Relaxed structures from a DFT study of these cases:
- a 2-atom Pt cluster on bare RuAl(110)
- a single Pt adatom on bare RuAl(110)
- a 3-atom Pt cluster on bare RuAl(110)
- a 4-atom Pt cluster on bare RuAl(110)
- a 5-atom Pt cluster on bare RuAl(110)
- a 6-atom Pt cluster on bare RuAl(110)

They can include metastable forms and reference structures, such as a clean host or a free molecule. Learned potentials proposed many of the starting structures, and made any amorphous part.

A slab (Al32Pt5Ru32), relaxed in PBEsol with the first 32 atoms held:
69
Lattice="11.9071 0 0 -5.9535 8.4196 0 0 0 24.8" pbc="T T F"
Al 1.488 0 2
Al 4.465 0 2
Al 7.442 0 2
Al 10.419 0 2
Ru 0 2.105 2
Ru 2.977 2.105 2
Ru 5.954 2.105 2
Ru 8.93 2.105 2
Al -1.488 4.21 2
Al 1.488 4.21 2
Al 4.465 4.21 2
Al 7.442 4.21 2
Ru -2.977 6.315 2
Ru 0 6.315 2
Ru 2.977 6.315 2
Ru 5.954 6.315 2
Ru 0 0 4.105
Ru 2.977 0 4.105
Ru 5.954 0 4.105
Ru 8.93 0 4.105
Al -1.488 2.105 4.105
Al 1.488 2.105 4.105
Al 4.465 2.105 4.105
Al 7.442 2.105 4.105
Ru -2.977 4.21 4.105
Ru 0 4.21 4.105
Ru 2.977 4.21 4.105
Ru 5.954 4.21 4.105
Al -4.465 6.315 4.105
Al -1.488 6.315 4.105
Al 1.488 6.315 4.105
Al 4.465 6.315 4.105
Ru 0 2.105 6.192
Ru 2.945 2.105 6.198
Ru 5.954 2.105 6.198
Ru 8.962 2.105 6.198
Al -1.472 4.218 6.176
Al 1.472 4.218 6.175
Al 4.428 4.212 6.17
Al 7.479 4.212 6.17
Ru -2.977 6.315 6.219
Ru 0 6.338 6.214
Ru 2.977 6.315 6.219
Ru 5.954 6.292 6.214
Al -4.482 8.411 6.176
Al -1.525 8.418 6.17
Al 1.526 8.418 6.17
Al 4.482 8.411 6.176
Al 4.444 2.104 8.177
Al 7.463 2.105 8.177
Ru 5.954 4.354 8.248
Ru 0 8.275 8.248
Ru 0 0.007 8.27
Al -1.481 2.105 8.332
Al 1.48 2.104 8.332
Ru -2.958 4.237 8.345
Ru 0 4.202 8.27
Ru 2.958 4.236 8.345
Ru -2.996 8.392 8.345
Ru 2.996 8.393 8.345
Al -1.505 6.276 8.364
Al 1.505 6.276 8.362
Al -4.449 6.353 8.363
Al 4.448 6.353 8.362
Pt 4.558 0.758 10.192
Pt 7.347 0.757 10.191
Pt 4.561 3.453 10.191
Pt 7.349 3.451 10.192
Pt 5.954 2.105 11.989

A slab (Al32Pt5Ru32, net moment 0.1 μB), relaxed in r2SCAN+rVV10 with the first 32 atoms held:
69
Lattice="11.9071 0 0 -5.9535 8.4196 0 0 0 24.8" pbc="T T F"
Al 1.488 0 2
Al 4.465 0 2
Al 7.442 0 2
Al 10.419 0 2
Ru 0 2.105 2
Ru 2.977 2.105 2
Ru 5.954 2.105 2
Ru 8.93 2.105 2
Al -1.488 4.21 2
Al 1.488 4.21 2
Al 4.465 4.21 2
Al 7.442 4.21 2
Ru -2.977 6.315 2
Ru 0 6.315 2
Ru 2.977 6.315 2
Ru 5.954 6.315 2
Ru 0 0 4.105
Ru 2.977 0 4.105
Ru 5.954 0 4.105
Ru 8.93 0 4.105
Al -1.488 2.105 4.105
Al 1.488 2.105 4.105
Al 4.465 2.105 4.105
Al 7.442 2.105 4.105
Ru -2.977 4.21 4.105
Ru 0 4.21 4.105
Ru 2.977 4.21 4.105
Ru 5.954 4.21 4.105
Al -4.465 6.315 4.105
Al -1.488 6.315 4.105
Al 1.488 6.315 4.105
Al 4.465 6.315 4.105
Al 1.472 4.21 6.135
Al 7.458 4.21 6.135
Al 1.488 0 6.233
Al 4.465 0.002 6.169
Al 7.442 0 6.233
Ru -0.01 2.104 6.186
Ru 2.966 2.111 6.23
Ru 5.964 2.111 6.23
Ru 8.941 2.104 6.186
Al -1.488 4.21 6.17
Al 4.465 4.21 6.233
Ru -2.966 6.316 6.186
Ru -0.011 6.316 6.186
Ru 2.966 6.309 6.23
Ru 5.964 6.309 6.23
Al 4.465 8.417 6.169
Al 4.465 2.284 8.238
Al 4.465 6.137 8.238
Al 1.359 1.992 8.258
Al 7.572 1.992 8.258
Al -1.488 2.122 8.251
Ru -2.964 4.21 8.268
Ru -0.013 4.21 8.268
Al -1.488 6.298 8.251
Al -4.335 6.428 8.259
Al 1.358 6.428 8.259
Ru 3.1 0.048 8.368
Ru 5.83 0.048 8.368
Ru 2.666 4.21 8.362
Ru 6.263 4.21 8.362
Ru 3.1 8.372 8.368
Ru 5.83 8.372 8.368
Pt 2.895 2.087 10.109
Pt 6.035 2.087 10.109
Pt 2.895 6.333 10.109
Pt 6.035 6.333 10.109
Pt 4.465 4.21 10.291

A slab (Al32Pt5Ru32), relaxed in RPBE with the first 32 atoms held:
69
Lattice="11.9071 0 0 -5.9535 8.4196 0 0 0 24.8" pbc="T T F"
Al 1.488 0 2
Al 4.465 0 2
Al 7.442 0 2
Al 10.419 0 2
Ru 0 2.105 2
Ru 2.977 2.105 2
Ru 5.954 2.105 2
Ru 8.93 2.105 2
Al -1.488 4.21 2
Al 1.488 4.21 2
Al 4.465 4.21 2
Al 7.442 4.21 2
Ru -2.977 6.315 2
Ru 0 6.315 2
Ru 2.977 6.315 2
Ru 5.954 6.315 2
Ru 0 0 4.105
Ru 2.977 0 4.105
Ru 5.954 0 4.105
Ru 8.93 0 4.105
Al -1.488 2.105 4.105
Al 1.488 2.105 4.105
Al 4.465 2.105 4.105
Al 7.442 2.105 4.105
Ru -2.977 4.21 4.105
Ru 0 4.21 4.105
Ru 2.977 4.21 4.105
Ru 5.954 4.21 4.105
Al -4.465 6.315 4.105
Al -1.488 6.315 4.105
Al 1.488 6.315 4.105
Al 4.465 6.315 4.105
Al 4.465 0.001 6.23
Ru -0.007 2.103 6.227
Ru 8.938 2.103 6.227
Al -1.488 4.21 6.222
Al 1.479 4.21 6.2
Al 7.451 4.21 6.2
Ru -2.969 6.317 6.226
Ru -0.008 6.317 6.226
Al 4.465 8.418 6.23
Al 1.488 0 6.288
Al 7.442 0 6.288
Ru 2.973 2.11 6.279
Ru 5.958 2.11 6.278
Al 4.465 4.21 6.304
Ru 2.973 6.31 6.278
Ru 5.958 6.31 6.279
Al 1.371 2.016 8.348
Al 7.56 2.016 8.347
Al -1.488 2.126 8.347
Al -1.488 6.294 8.347
Al -4.346 6.403 8.345
Al 1.37 6.404 8.345
Al 4.465 2.255 8.377
Ru -2.968 4.21 8.357
Ru -0.008 4.21 8.357
Al 4.465 6.164 8.377
Ru 3.085 0.038 8.463
Ru 5.845 0.039 8.464
Ru 2.735 4.21 8.464
Ru 6.195 4.21 8.464
Ru 3.086 8.381 8.463
Ru 5.845 8.381 8.464
Pt 2.846 2.075 10.284
Pt 6.087 2.076 10.284
Pt 2.842 6.345 10.283
Pt 6.089 6.344 10.283
Pt 4.465 4.211 10.506

A slab (Al32Pt5Ru32, net moment 3 μB), relaxed in r2SCAN+rVV10 with the first 32 atoms held:
69
Lattice="11.9071 0 0 -5.9535 8.4196 0 0 0 24.8" pbc="T T F"
Al 1.488 0 2
Al 4.465 0 2
Al 7.442 0 2
Al 10.419 0 2
Ru 0 2.105 2
Ru 2.977 2.105 2
Ru 5.954 2.105 2
Ru 8.93 2.105 2
Al -1.488 4.21 2
Al 1.488 4.21 2
Al 4.465 4.21 2
Al 7.442 4.21 2
Ru -2.977 6.315 2
Ru 0 6.315 2
Ru 2.977 6.315 2
Ru 5.954 6.315 2
Ru 0 0 4.105
Ru 2.977 0 4.105
Ru 5.954 0 4.105
Ru 8.93 0 4.105
Al -1.488 2.105 4.105
Al 1.488 2.105 4.105
Al 4.465 2.105 4.105
Al 7.442 2.105 4.105
Ru -2.977 4.21 4.105
Ru 0 4.21 4.105
Ru 2.977 4.21 4.105
Ru 5.954 4.21 4.105
Al -4.465 6.315 4.105
Al -1.488 6.315 4.105
Al 1.488 6.315 4.105
Al 4.465 6.315 4.105
Ru 0 2.105 6.189
Ru 2.95 2.105 6.206
Ru 5.954 2.105 6.217
Ru 8.957 2.105 6.206
Al -1.468 4.216 6.178
Al 1.468 4.216 6.178
Al 4.429 4.212 6.174
Al 7.478 4.212 6.174
Ru -2.977 6.315 6.217
Ru 0 6.338 6.211
Ru 2.977 6.315 6.217
Ru 5.954 6.291 6.211
Al -4.486 8.413 6.178
Al -1.524 8.418 6.174
Al 1.524 8.418 6.174
Al 4.486 8.413 6.178
Al 4.435 2.105 8.186
Al 7.472 2.105 8.186
Ru 0 0.006 8.298
Al -1.472 2.105 8.3
Al 1.472 2.105 8.3
Ru 0 4.203 8.298
Ru 5.953 4.349 8.281
Al -1.501 6.278 8.328
Al 1.501 6.278 8.327
Al -4.452 6.351 8.328
Al 4.452 6.351 8.327
Ru 0 8.281 8.281
Ru -2.951 4.238 8.367
Ru 2.952 4.238 8.366
Ru -3.002 8.391 8.367
Ru 3.002 8.391 8.367
Pt 4.545 0.76 10.208
Pt 7.363 0.761 10.208
Pt 4.544 3.449 10.208
Pt 7.362 3.45 10.208
Pt 5.953 2.105 12.019

A slab (Al32Pt5Ru32), relaxed in RPBE with the first 32 atoms held:
69
Lattice="11.9071 0 0 -5.9535 8.4196 0 0 0 24.8" pbc="T T F"
Al 1.488 0 2
Al 4.465 0 2
Al 7.442 0 2
Al 10.419 0 2
Ru 0 2.105 2
Ru 2.977 2.105 2
Ru 5.954 2.105 2
Ru 8.93 2.105 2
Al -1.488 4.21 2
Al 1.488 4.21 2
Al 4.465 4.21 2
Al 7.442 4.21 2
Ru -2.977 6.315 2
Ru 0 6.315 2
Ru 2.977 6.315 2
Ru 5.954 6.315 2
Ru 0 0 4.105
Ru 2.977 0 4.105
Ru 5.954 0 4.105
Ru 8.93 0 4.105
Al -1.488 2.105 4.105
Al 1.488 2.105 4.105
Al 4.465 2.105 4.105
Al 7.442 2.105 4.105
Ru -2.977 4.21 4.105
Ru 0 4.21 4.105
Ru 2.977 4.21 4.105
Ru 5.954 4.21 4.105
Al -4.465 6.315 4.105
Al -1.488 6.315 4.105
Al 1.488 6.315 4.105
Al 4.465 6.315 4.105
Al 4.435 0.001 6.231
Al 7.473 0.001 6.231
Ru 0 2.105 6.241
Al -1.471 4.219 6.227
Al 1.471 4.219 6.227
Al 4.435 4.21 6.23
Al 7.473 4.21 6.231
Al -4.483 8.411 6.227
Al 4.483 8.411 6.227
Ru 2.951 2.105 6.259
Ru 5.954 2.105 6.265
Ru 8.956 2.105 6.259
Ru -2.977 6.315 6.267
Ru 0 6.339 6.261
Ru 2.977 6.315 6.267
Ru 5.954 6.29 6.26
Al 4.443 2.105 8.316
Al 7.464 2.105 8.316
Ru 0 0.004 8.382
Al -1.474 2.105 8.426
Al 1.474 2.105 8.426
Ru 0 4.206 8.382
Ru 5.954 4.332 8.381
Al -4.453 6.341 8.45
Al -1.501 6.288 8.45
Al 1.501 6.288 8.45
Al 4.453 6.341 8.45
Ru 0 8.298 8.381
Ru -2.947 4.236 8.458
Ru 2.947 4.236 8.458
Ru -3.006 8.394 8.458
Ru 3.006 8.394 8.458
Pt 4.536 0.738 10.382
Pt 7.371 0.738 10.382
Pt 4.536 3.472 10.382
Pt 7.372 3.473 10.382
Pt 5.954 2.106 12.241

A slab (Al32Pt6Ru32), relaxed in PBEsol with the first 32 atoms held:
70
Lattice="11.9071 0 0 -5.9535 8.4196 0 0 0 24.8" pbc="T T F"
Al 1.488 0 2
Al 4.465 0 2
Al 7.442 0 2
Al 10.419 0 2
Ru 0 2.105 2
Ru 2.977 2.105 2
Ru 5.954 2.105 2
Ru 8.93 2.105 2
Al -1.488 4.21 2
Al 1.488 4.21 2
Al 4.465 4.21 2
Al 7.442 4.21 2
Ru -2.977 6.315 2
Ru 0 6.315 2
Ru 2.977 6.315 2
Ru 5.954 6.315 2
Ru 0 0 4.105
Ru 2.977 0 4.105
Ru 5.954 0 4.105
Ru 8.93 0 4.105
Al -1.488 2.105 4.105
Al 1.488 2.105 4.105
Al 4.465 2.105 4.105
Al 7.442 2.105 4.105
Ru -2.977 4.21 4.105
Ru 0 4.21 4.105
Ru 2.977 4.21 4.105
Ru 5.954 4.21 4.105
Al -4.465 6.315 4.105
Al -1.488 6.315 4.105
Al 1.488 6.315 4.105
Al 4.465 6.315 4.105
Al 10.401 0.002 6.217
Ru 0.001 2.102 6.197
Ru 3.005 2.098 6.185
Ru 5.918 2.104 6.157
Ru 8.913 2.103 6.196
Al -1.536 4.214 6.171
Al 1.543 4.212 6.153
Al 4.479 4.228 6.165
Al 7.423 4.213 6.18
Ru -2.987 6.312 6.204
Ru 0.006 6.296 6.242
Ru 2.989 6.332 6.207
Ru 5.959 6.33 6.199
Al -4.442 8.418 6.18
Al -1.474 8.399 6.193
Al 1.479 8.415 6.233
Al 7.276 2.023 8.149
Al -1.461 2.215 8.203
Al 1.514 2.208 8.159
Ru 0.032 4.321 8.186
Ru 2.974 0.007 8.345
Al 4.465 2.068 8.303
Ru 3.085 4.241 8.334
Ru 5.926 4.212 8.286
Al 4.491 6.346 8.308
Al 7.438 6.288 8.306
Al 1.657 6.394 8.324
Ru -5.896 8.348 8.321
Ru 8.827 4.195 8.369
Al -1.639 6.299 8.36
Ru -0.066 8.323 8.358
Ru 9.001 0.067 8.452
Pt 8.506 2.223 10.136
Pt 0.064 6.076 10.104
Pt 1.492 0.981 10.209
Pt 1.399 3.605 10.248
Pt 10.775 1.029 10.29
Pt -1.294 3.764 10.33

A slab (Al32Pt6Ru32), relaxed in PBEsol with the first 32 atoms held:
70
Lattice="11.9071 0 0 -5.9535 8.4196 0 0 0 24.8" pbc="T T F"
Al 1.488 0 2
Al 4.465 0 2
Al 7.442 0 2
Al 10.419 0 2
Ru 0 2.105 2
Ru 2.977 2.105 2
Ru 5.954 2.105 2
Ru 8.93 2.105 2
Al -1.488 4.21 2
Al 1.488 4.21 2
Al 4.465 4.21 2
Al 7.442 4.21 2
Ru -2.977 6.315 2
Ru 0 6.315 2
Ru 2.977 6.315 2
Ru 5.954 6.315 2
Ru 0 0 4.105
Ru 2.977 0 4.105
Ru 5.954 0 4.105
Ru 8.93 0 4.105
Al -1.488 2.105 4.105
Al 1.488 2.105 4.105
Al 4.465 2.105 4.105
Al 7.442 2.105 4.105
Ru -2.977 4.21 4.105
Ru 0 4.21 4.105
Ru 2.977 4.21 4.105
Ru 5.954 4.21 4.105
Al -4.465 6.315 4.105
Al -1.488 6.315 4.105
Al 1.488 6.315 4.105
Al 4.465 6.315 4.105
Ru 3.011 2.105 6.149
Ru 0.005 2.105 6.202
Ru 5.928 2.106 6.193
Ru 8.932 2.105 6.213
Al -1.456 4.216 6.187
Al 1.501 4.213 6.193
Al 4.452 4.231 6.173
Al 7.402 4.213 6.165
Ru -2.983 6.301 6.213
Ru 0.003 6.305 6.22
Ru 2.97 6.33 6.214
Ru 5.956 6.324 6.22
Al -4.453 8.417 6.192
Al -1.5 8.398 6.172
Al 1.447 8.417 6.166
Al 4.499 8.414 6.186
Al 1.629 2.105 8.144
Al 7.407 2.101 8.185
Ru -3.014 4.36 8.24
Ru 2.941 8.267 8.239
Al 4.476 2.106 8.311
Al 10.387 2.103 8.251
Ru 3.009 4.233 8.286
Ru 5.922 4.245 8.339
Al -4.502 6.377 8.349
Ru -2.943 8.397 8.285
Ru -0.034 8.383 8.339
Ru 0.005 0.015 8.397
Ru 0.002 4.194 8.397
Al -1.455 6.31 8.356
Al 1.449 6.253 8.354
Al 4.499 6.317 8.356
Pt 0.424 2.104 10.145
Pt 7.509 0.737 10.201
Pt 7.506 3.465 10.198
Pt 10.178 0.657 10.283
Pt -1.733 3.546 10.282
Pt 8.837 2.102 12.02

A slab (Al32Pt6Ru32), relaxed in PBEsol with the first 32 atoms held:
70
Lattice="11.9071 0 0 -5.9535 8.4196 0 0 0 24.8" pbc="T T F"
Al 1.488 0 2
Al 4.465 0 2
Al 7.442 0 2
Al 10.419 0 2
Ru 0 2.105 2
Ru 2.977 2.105 2
Ru 5.954 2.105 2
Ru 8.93 2.105 2
Al -1.488 4.21 2
Al 1.488 4.21 2
Al 4.465 4.21 2
Al 7.442 4.21 2
Ru -2.977 6.315 2
Ru 0 6.315 2
Ru 2.977 6.315 2
Ru 5.954 6.315 2
Ru 0 0 4.105
Ru 2.977 0 4.105
Ru 5.954 0 4.105
Ru 8.93 0 4.105
Al -1.488 2.105 4.105
Al 1.488 2.105 4.105
Al 4.465 2.105 4.105
Al 7.442 2.105 4.105
Ru -2.977 4.21 4.105
Ru 0 4.21 4.105
Ru 2.977 4.21 4.105
Ru 5.954 4.21 4.105
Al -4.465 6.315 4.105
Al -1.488 6.315 4.105
Al 1.488 6.315 4.105
Al 4.465 6.315 4.105
Al 4.528 0.008 6.15
Al 1.426 0.008 6.15
Ru -0.039 2.111 6.2
Ru 2.977 2.107 6.19
Ru 5.993 2.111 6.2
Ru 8.93 2.108 6.199
Al -1.511 4.22 6.208
Al 1.462 4.208 6.188
Al 4.492 4.208 6.188
Al 7.465 4.22 6.209
Ru -2.977 6.35 6.249
Ru 0.011 6.311 6.21
Ru 2.977 6.286 6.199
Ru 5.943 6.311 6.21
Al 1.517 8.411 6.159
Al 4.437 8.411 6.159
Ru -2.977 8.287 8.149
Al 1.473 1.997 8.167
Al 4.481 1.997 8.166
Ru 8.931 0.016 8.272
Al 7.489 2.159 8.326
Al 10.371 2.16 8.326
Ru 2.977 4.271 8.297
Al 1.519 6.312 8.324
Al 4.434 6.312 8.324
Ru 0.108 8.399 8.33
Ru 5.845 8.399 8.33
Ru 0.034 4.177 8.377
Ru 5.92 4.177 8.377
Ru -2.977 4.295 8.352
Al -1.322 6.277 8.369
Al 7.275 6.278 8.369
Pt -2.977 6.571 10.104
Pt 1.576 0.552 10.223
Pt 4.379 0.551 10.223
Pt 1.599 3.236 10.209
Pt 4.356 3.235 10.209
Pt 2.978 1.888 12.012

A slab (Al32Pt6Ru32, net moment 0.8 μB), relaxed in r2SCAN+rVV10 with the first 32 atoms held:
70
Lattice="11.9071 0 0 -5.9535 8.4196 0 0 0 24.8" pbc="T T F"
Al 1.488 0 2
Al 4.465 0 2
Al 7.442 0 2
Al 10.419 0 2
Ru 0 2.105 2
Ru 2.977 2.105 2
Ru 5.954 2.105 2
Ru 8.93 2.105 2
Al -1.488 4.21 2
Al 1.488 4.21 2
Al 4.465 4.21 2
Al 7.442 4.21 2
Ru -2.977 6.315 2
Ru 0 6.315 2
Ru 2.977 6.315 2
Ru 5.954 6.315 2
Ru 0 0 4.105
Ru 2.977 0 4.105
Ru 5.954 0 4.105
Ru 8.93 0 4.105
Al -1.488 2.105 4.105
Al 1.488 2.105 4.105
Al 4.465 2.105 4.105
Al 7.442 2.105 4.105
Ru -2.977 4.21 4.105
Ru 0 4.21 4.105
Ru 2.977 4.21 4.105
Ru 5.954 4.21 4.105
Al -4.465 6.315 4.105
Al -1.488 6.315 4.105
Al 1.488 6.315 4.105
Al 4.465 6.315 4.105
Al 10.401 -0.001 6.218
Ru 0 2.096 6.212
Ru 2.999 2.099 6.195
Ru 5.921 2.107 6.163
Ru 8.916 2.104 6.204
Al -1.533 4.213 6.169
Al 1.539 4.209 6.155
Al 4.48 4.227 6.168
Al 7.424 4.214 6.184
Ru -2.984 6.314 6.206
Ru 0.006 6.3 6.247
Ru 2.987 6.329 6.211
Ru 5.959 6.327 6.198
Al -4.443 8.417 6.184
Al -1.473 8.402 6.192
Al 1.48 8.417 6.23
Al 7.286 2.029 8.141
Al -1.468 2.214 8.206
Al 1.516 2.212 8.168
Ru 0.025 4.312 8.202
Al 4.469 2.068 8.281
Ru 5.926 4.212 8.314
Al -1.628 6.306 8.34
Al 4.491 6.349 8.281
Al 7.439 6.289 8.28
Al 1.647 6.391 8.309
Ru -5.896 8.35 8.343
Ru 2.979 0.009 8.367
Ru 3.091 4.242 8.36
Ru 8.835 4.203 8.385
Ru -0.061 8.336 8.375
Ru 8.994 0.061 8.465
Pt 8.483 2.227 10.147
Pt 0.064 6.094 10.109
Pt 1.496 0.994 10.229
Pt 10.762 1.04 10.306
Pt 1.407 3.616 10.279
Pt -1.307 3.779 10.36

A slab (Al32Pt6Ru32), relaxed in RPBE with the first 32 atoms held:
70
Lattice="11.9071 0 0 -5.9535 8.4196 0 0 0 24.8" pbc="T T F"
Al 1.488 0 2
Al 4.465 0 2
Al 7.442 0 2
Al 10.419 0 2
Ru 0 2.105 2
Ru 2.977 2.105 2
Ru 5.954 2.105 2
Ru 8.93 2.105 2
Al -1.488 4.21 2
Al 1.488 4.21 2
Al 4.465 4.21 2
Al 7.442 4.21 2
Ru -2.977 6.315 2
Ru 0 6.315 2
Ru 2.977 6.315 2
Ru 5.954 6.315 2
Ru 0 0 4.105
Ru 2.977 0 4.105
Ru 5.954 0 4.105
Ru 8.93 0 4.105
Al -1.488 2.105 4.105
Al 1.488 2.105 4.105
Al 4.465 2.105 4.105
Al 7.442 2.105 4.105
Ru -2.977 4.21 4.105
Ru 0 4.21 4.105
Ru 2.977 4.21 4.105
Ru 5.954 4.21 4.105
Al -4.465 6.315 4.105
Al -1.488 6.315 4.105
Al 1.488 6.315 4.105
Al 4.465 6.315 4.105
Ru 2.995 2.1 6.246
Ru 5.924 2.106 6.206
Al -1.52 4.212 6.235
Al 1.526 4.208 6.217
Al 4.476 4.226 6.215
Al 7.428 4.213 6.232
Ru 5.959 6.328 6.247
Al -4.446 8.418 6.237
Al -1.474 8.402 6.24
Al 10.404 0.001 6.274
Ru 0 2.1 6.268
Ru 8.922 2.104 6.254
Ru -2.982 6.311 6.256
Ru 0.005 6.299 6.29
Ru 2.984 6.329 6.256
Al 1.479 8.417 6.28
Al 7.294 2.034 8.235
Al -1.467 2.198 8.341
Al 1.513 2.19 8.302
Ru 0.033 4.299 8.343
Al 4.471 2.073 8.387
Ru 3.085 4.237 8.446
Ru 5.927 4.215 8.396
Al 4.487 6.349 8.389
Al 7.44 6.294 8.391
Al 1.634 6.378 8.408
Ru -5.9 8.354 8.444
Ru 2.989 0.001 8.455
Ru 8.83 4.197 8.483
Al -1.614 6.292 8.453
Ru -0.061 8.346 8.464
Ru 8.98 0.052 8.565
Pt 8.42 2.22 10.326
Pt 0.076 6.122 10.279
Pt 1.513 0.938 10.405
Pt 10.734 0.995 10.48
Pt 1.432 3.605 10.451
Pt -1.332 3.784 10.529

A slab (Al32Pt6Ru32, net moment 3.1 μB), relaxed in r2SCAN+rVV10 with the first 32 atoms held:
70
Lattice="11.9071 0 0 -5.9535 8.4196 0 0 0 24.8" pbc="T T F"
Al 1.488 0 2
Al 4.465 0 2
Al 7.442 0 2
Al 10.419 0 2
Ru 0 2.105 2
Ru 2.977 2.105 2
Ru 5.954 2.105 2
Ru 8.93 2.105 2
Al -1.488 4.21 2
Al 1.488 4.21 2
Al 4.465 4.21 2
Al 7.442 4.21 2
Ru -2.977 6.315 2
Ru 0 6.315 2
Ru 2.977 6.315 2
Ru 5.954 6.315 2
Ru 0 0 4.105
Ru 2.977 0 4.105
Ru 5.954 0 4.105
Ru 8.93 0 4.105
Al -1.488 2.105 4.105
Al 1.488 2.105 4.105
Al 4.465 2.105 4.105
Al 7.442 2.105 4.105
Ru -2.977 4.21 4.105
Ru 0 4.21 4.105
Ru 2.977 4.21 4.105
Ru 5.954 4.21 4.105
Al -4.465 6.315 4.105
Al -1.488 6.315 4.105
Al 1.488 6.315 4.105
Al 4.465 6.315 4.105
Al 7.403 0 6.171
Ru 0.005 2.105 6.21
Ru 3.007 2.105 6.154
Ru 5.933 2.105 6.204
Ru 8.933 2.105 6.233
Al -1.455 4.216 6.187
Al 1.503 4.212 6.194
Al 4.448 4.229 6.175
Al 7.403 4.211 6.171
Ru -2.985 6.302 6.208
Ru 0.005 6.309 6.216
Ru 2.969 6.329 6.208
Ru 5.958 6.321 6.215
Al -4.45 8.418 6.194
Al -1.505 8.401 6.175
Al 4.499 8.413 6.186
Al 1.622 2.105 8.138
Al 7.403 2.103 8.197
Al 4.466 2.106 8.282
Al 10.402 2.104 8.257
Ru 3.006 4.23 8.318
Ru -3.009 4.36 8.265
Al -1.457 6.313 8.319
Al 1.452 6.255 8.321
Al 4.497 6.316 8.319
Al -4.501 6.374 8.319
Ru 2.945 8.268 8.263
Ru -2.947 8.4 8.318
Ru 0.008 0.005 8.412
Ru 0.007 4.205 8.412
Ru 5.912 4.244 8.367
Ru -0.043 8.385 8.367
Pt 7.511 0.737 10.217
Pt 0.447 2.104 10.154
Pt 7.51 3.469 10.217
Pt 10.189 0.659 10.3
Pt -1.719 3.547 10.3
Pt 8.844 2.103 12.054

A slab (Al32Pt6Ru32), relaxed in RPBE with the first 32 atoms held:
70
Lattice="11.9071 0 0 -5.9535 8.4196 0 0 0 24.8" pbc="T T F"
Al 1.488 0 2
Al 4.465 0 2
Al 7.442 0 2
Al 10.419 0 2
Ru 0 2.105 2
Ru 2.977 2.105 2
Ru 5.954 2.105 2
Ru 8.93 2.105 2
Al -1.488 4.21 2
Al 1.488 4.21 2
Al 4.465 4.21 2
Al 7.442 4.21 2
Ru -2.977 6.315 2
Ru 0 6.315 2
Ru 2.977 6.315 2
Ru 5.954 6.315 2
Ru 0 0 4.105
Ru 2.977 0 4.105
Ru 5.954 0 4.105
Ru 8.93 0 4.105
Al -1.488 2.105 4.105
Al 1.488 2.105 4.105
Al 4.465 2.105 4.105
Al 7.442 2.105 4.105
Ru -2.977 4.21 4.105
Ru 0 4.21 4.105
Ru 2.977 4.21 4.105
Ru 5.954 4.21 4.105
Al -4.465 6.315 4.105
Al -1.488 6.315 4.105
Al 1.488 6.315 4.105
Al 4.465 6.315 4.105
Al 7.408 0.001 6.225
Ru 3.006 2.105 6.199
Al -1.46 4.214 6.245
Al 1.501 4.213 6.244
Al 4.451 4.231 6.223
Al 7.408 4.209 6.225
Al -4.452 8.417 6.243
Al -1.503 8.399 6.222
Al 4.494 8.416 6.244
Ru 0.002 2.105 6.261
Ru 5.934 2.105 6.255
Ru 8.933 2.105 6.284
Ru -2.984 6.298 6.259
Ru 0.004 6.306 6.268
Ru 2.97 6.332 6.26
Ru 5.957 6.323 6.268
Al 1.621 2.105 8.238
Al 7.407 2.103 8.324
Al 4.466 2.106 8.4
Al 10.397 2.104 8.39
Ru 3.006 4.236 8.401
Ru -3.01 4.34 8.369
Al -1.459 6.302 8.445
Al 1.453 6.267 8.443
Al 4.495 6.326 8.446
Al -4.499 6.363 8.441
Ru 2.944 8.288 8.368
Ru -2.947 8.394 8.401
Ru 0.016 0.008 8.511
Ru 0.015 4.201 8.512
Ru 5.907 4.244 8.453
Ru -0.048 8.385 8.453
Pt 0.501 2.104 10.325
Pt 7.487 0.713 10.386
Pt 7.486 3.493 10.386
Pt 10.202 0.64 10.474
Pt -1.706 3.565 10.474
Pt 8.824 2.103 12.262
